DFT results

crystal & symmetry & case & theory & electron work function [eV] \\
\hline
PdNiGe & P-62m & (10-10) surface, 16.1 Å film & hybrid DFT (HSE06) & 4.6 \\
orthorhombic AlInSi₂Sr₃ (010) & No. 44 & 11.9 Å slab & HSE12s & 3.3 \\